Calculated properties

| Formula | Space group | Functional | Remark | Result | measured |
|---|---|---|---|---|---|
| Cs33Ti9O34 | R3 | r2SCAN+U | - | ΔHf -2.14 eV/atom | - |
| HfFeZn₂ | Fm3̄m, #225 | r2SCAN | - | crystal density 9.98 g/cm³; ΔE vs. competing phases 150 meV/atom; cohesive energy 3.57 eV/atom; electronic density of states at the Fermi level N(EF) 0.41 per eV per atom | - |
| LiBSe2O8 | P-4 | r2SCAN | - | crystal density 3.22 g/cm³; ΔE vs. competing phases 50 meV/atom; cohesive energy 4.17 eV/atom | - |
| LaCu₂O₃ | Cmmm, #65 | r2SCAN+U | - | maximum local magnetic moment 0.25 μB; μ_0M_s 0.00 T; absolute spin polarisation at the Fermi level 0.00 %; energy by which FM order is favored over the best competing order -18 meV per magnetic atom | - |
| Co₂SiO₄ (cobalt(II) orthosilicate) | Fddd, #70 | r2SCAN | - | crystal density 4.84 g/cm³; ΔE vs. competing phases 117 meV/atom; cohesive energy 5.50 eV/atom | Co2SiO4 (Pnma): density = 4.63 g/cm³ |
| HfFe3As4 | Pm | r2SCAN | - | atomic volume 16.4 Å3/atom | - |
| W₄Al | I4/m, #87 | r2SCAN | - | B0 268 GPa | - |
| GaSiSb | Pmn2₁, #31 | r2SCAN+rVV10 | - | crystal density 4.80 g/cm³; ΔE vs. competing phases 72 meV/atom; cohesive energy 3.61 eV/atom | - |
| MnRh₃Sb₄ | Pmc2₁, #26 | r2SCAN+rVV10 | - | ΔHf -0.44 eV/atom | - |
| Ag₄Cu₅O₁₀ | P1̄, #2 | r2SCAN+DMFT at 600 K, paramagnetic | - | ratio of the DMFT effective mass to the band mass 1.10; DMFT Sommerfeld coefficient Cel/T per formula unit 10.2 mJ/(mol K²); largest equal-time local moment ⟨m_z²⟩^(1/2) from dynamical mean-field theory (DMFT) 0.85 μB; maximum persistent local magnetic moment along one axis in the paramagnetic state (DMFT) 0.09 μB; DMFT gap in the paramagnetic phase 0.0 eV | - |
| HgCd₂O₃ | R3̄m, #166 | G₀W₀@HSE06 | - | smallest direct quasiparticle gap from G0W0 on top of HSE06 1.87 eV; G0W0 offset of the lowest direct gap above the band gap (HSE06 starting point) 0.14 eV | - |
| WFeB(112) surface | Pnma, #62 | r2SCAN | - | work function 4.72 eV | - |
| Ag₂PtZrO₅ | C2, #5 | the learned potential PET-MAD, at its own relaxed structure and not DFT's | - | mean atomic volume of the MLFF-optimized structure 13.29 Å3/atom; ML-potential energy of formation for structures optimised with the same potential -1.425 eV/atom; MLIP energy above competing phases (MLIP-relaxed structures) 99 meV/atom | - |
| Ti₂NbTc | Fm3̄m, #225 | r2SCAN | the magnetic order is undecided | maximum local magnetic moment 0.56 μB; μ_0M_s 0.29 T; absolute spin polarisation at the Fermi level 22 %; energy by which FM order is favored over the best competing order 2 meV per magnetic atom | - |
| Hf₁₂Re₃Ir₄₉ | Fm3̄m, #225 | r2SCAN, harmonic | - | min. optical phonon freq. at Γ (DFT-r2SCAN, neg. if imag.) 80 cm-1; highest Γ-point phonon frequency without LO-TO splitting (r2SCAN) 208 cm-1; minimum r2SCAN phonon frequency at cell-doubling zone-boundary points (negative if imaginary) 67 cm-1; softest unstable phonon frequency calculated with the r2SCAN functional (negative, or 0 if there is none) 0 cm-1; max. phonon freq. (r2SCAN) 208 cm-1; centre of gravity of the r²SCAN vibrational density of states 144 cm-1 | - |
| Li₃MnNb₃O₇ | P3m1, #156 | r2SCAN+U | - | ΔHf -2.54 eV/atom | - |